Simulation summary

| Crystal | System | Functional | Remark | (+2/+1) charge transition level above the VBM of 4H-SiC [eV] | Energy of the 4H-SiC CBM above the +2/+1 transition level [eV] | +2/+1 trap level above the valence band edge of amorphous SiO$_{2}$ [eV] | CTL (+2/+1) depth below the a-SiO$_{2}$ CBM [eV] |
|---|---|---|---|---|---|---|---|
| a C vacancy near the interface of SiO2 on the polar faces of 4H-SiC (model 3) | 3.2 Å into the 4H-SiC from interface 2, the C face, (000-1), of 4H-SiC against SiO2, at a site bonded to 4 Si | hybrid DFT (HSE06) | one site in one model; a metastable level; a nearby site is lower; a lower state of another sort isn't counted; this method missed its lab check | 1.36 | 1.78 | 4.04 | 3.43 |